DFT results

With hybrid DFT (HSE06), we obtain for Ge substituting for Bi in CsNa2Bi (Pmmn) (25% Ge) a calculated ε(lowest unoccupied) − ε(highest occupied) of 0.000 eV.
Calculations on Pt substituting for Tl (site 1 of 2) in Tl2HgGeBr6 (R3) (1 in 6) with DD-RSH-CAM yield a calculated ε(lowest unoccupied) − ε(highest occupied) of 1.519 eV, a cell spin magnetic moment of 1 μB and a largest on-site spin moment of 0.543 μB.
Calculations on a sheet of ZrSnS2Te2 with DFT (r2SCAN) yield a calculated ε(lowest unoccupied) − ε(highest occupied) of 0.000 eV.
With r2SCAN+D3(BJ)+SOC, we obtain for selenium replacing arsenic (Se_As) (next to 4 Ga) in Ga2InAsSb2 (Pm) (1 out of 4) a calculated ε(lowest unoccupied) − ε(highest occupied) of 0.000 eV.
With DFT (r2SCAN), we obtain for tin replacing indium (Sn_In) (site 2 of 2) in Ga6In2AsSb7 (P1) (1 out of 6) a calculated ε(lowest unoccupied) − ε(highest occupied) of 0.000 eV.
Calculations on rhodium replacing niobium (Rh_Nb) in ilmenite-type lithium niobate (1 out of 8) with DD-RSH-CAM yield a calculated ε(lowest unoccupied) − ε(highest occupied) of 2.919 eV, a cell spin magnetic moment of 2 μB and a largest on-site spin moment of 1.285 μB.
With HSE12s, we obtain for ruthenium replacing indium (Ru_In) in chalcopyrite copper indium diselenide (I-42d) (1 out of 8) (remark: doubtful: the run may have ended in a false, metastable or unconverged electronic or spin state) a calculated ε(lowest unoccupied) − ε(highest occupied) of 0.000 eV.
With TM, we obtain for CaSb (R3m) a calculated ε(lowest unoccupied) − ε(highest occupied) of 0.000 eV.
Calculations on a neutral missing chlorine atom (V_Cl) in NaGeCl3 (R3c) (30-atom supercell) with r2SCAN50 yield a calculated ε(lowest unoccupied) − ε(highest occupied) of 4.665 eV, a cell spin magnetic moment of 1 μB and a largest on-site spin moment of 0.369 μB.
Calculations on Mg substituting for Ag in BaAgBi (P4/nmm) (1 in 8) with vdW-DF-C09 yield a calculated ε(lowest unoccupied) − ε(highest occupied) of 0.000 eV.
With hybrid DFT (HSE06), we obtain for a neutral lead-on-selenium antisite (Pb_Se) (site 2 of 2) in Pb4SSe3 (Imm2) (32-atom supercell) a calculated ε(lowest unoccupied) − ε(highest occupied) of 0.000 eV.
With r2SCAN0, we obtain for a neutral tellurium-on-tantalum antisite (Te_Ta) in TaK3SeTe3 (R3m) (32-atom supercell) a calculated ε(lowest unoccupied) − ε(highest occupied) of 1.665 eV, a cell spin magnetic moment of 1 μB and a largest on-site spin moment of 0.209 μB.
Calculations on gold replacing tin (Au_Sn) in rutile tin dioxide (12.5% Au doping) with r2SCAN+rVV10 yield a calculated ε(lowest unoccupied) − ε(highest occupied) of 0.000 eV.
With r2SCAN+rVV10, we obtain for Sn substituting for As (site 2 of 2) in Cs2As3 (Fmmm) (1 in 18) a calculated ε(lowest unoccupied) − ε(highest occupied) of 0.171 eV.
With mBEEF, we obtain for PdZrSi (Pnma) a calculated ε(lowest unoccupied) − ε(highest occupied) of 0.000 eV.
Calculations on a neutral P interstitial in In2AlP3 (Pm) (24-atom cell) with DD-RSH-CAM yield a calculated ε(lowest unoccupied) − ε(highest occupied) of 0.000 eV.